At the LAK on r²SCAN geometries level, an O atom (bonded to 1 In, 1 Ga and 2 Zn; 3.91 Å from the defect) at interstitial H (charge -1; as H on metal; nearest metals Ga at 1.7 Å, Zn at 1.9 Å, Ga at 2.4 Å, Ga at 2.6 Å and Ga at 3.2 Å) in amorphous phase of InGaZnO4 (3 K/ps quench) (remark: such values missed their lab check; a learned potential made the glass; usually not the lowest form at this charge) shows a ¹⁷O NMR quadrupolar coupling parameter C_Q of -2.83 MHz.